First-principles data

compound	symmetry	theory	remark	Pugh's ratio B/G	vl [km s⁻¹]	transverse sound velocity [km s⁻¹]	mean sound velocity vm [km s⁻¹]	TD [K]	κ_min [W m-1 K-1]
Ni2Mn3Ti(PO4)6	#1	r2SCAN+U	-	2.67	7.77	3.89	4.36	570	1.7
Ba3Zn3Al	#63	r²SCAN	metallic, and in good metals electrons carry most of the heat	1.96	2.90	1.60	1.78	168	0.34